Calculated properties

Ag2H2F5 (010) surface (Immm, orthorhombic), 9.6 Å film by r²SCAN+SOC => work function Φ 7.28 eV
Sr2SbNO3 (Cmcm, orthorhombic) by DFT-LDA (remark: doubtful: it includes the strain energy of another functional's geometry) => ΔEf -2.18 eV atom⁻¹
RhTa5 (P4/mmm, tetragonal), point defect Sn_Ta (site 2 of 3), 1 in 20 by DFT (PBEsol) => substitution energy -0.12 eV
MoZr2O6 (C2/m, monoclinic) by r2SCAN meta-GGA => total magnetic moment per atom 0.22 Bohr magnetons per atom
L12 In3Tm by HSE06 hybrid DFT => total magnetic moment per atom 0.28 Bohr magnetons per atom
RhRuCaC2 (100) surface (I-4m2, tetragonal), 11.1 Å film by DFT (PBEsol) => density of states within about 0.2 eV of the Fermi energy 0.415 states/eV per atom
CoW (11-20) surface (R-3m, rhombohedral), 8.0 Å film by DFT (PBEsol) => density of states within about 0.2 eV of the Fermi energy 1.204 states/eV per atom, degree of spin polarisation around EF -10.48 %, largest local spin magnetic moment μ_spin 0.710 Bohr magnetons
Sc2YN (R-3m, rhombohedral) by v2-sregTM => density of states within about 0.2 eV of the Fermi energy 1.181 states/eV per atom, average Fermi velocity 1.872 10⁵ m/s
KInSe (Cmcm) by MACE-MPA-0 (machine-learned potential) => ΔEf -0.82 eV atom⁻¹
Al4NiPt2 (10-10) surface (R-3m, rhombohedral), 4.8 Å film by DFT (PBEsol) => work function Φ 4.49 eV
TaNa2CsSeS3 (Cm, monoclinic) by r2SCAN meta-GGA => ΔEf -1.39 eV atom⁻¹
Ga2In5As3Sb4 (Cm, monoclinic), neutral point defect Va_Ga (next to 3 As and 1 Sb), 42-atom cell, from the pure elements by r²SCAN+D3(BJ)-ATM (remark: doubtful) => defect formation enthalpy ΔHf 2.23 eV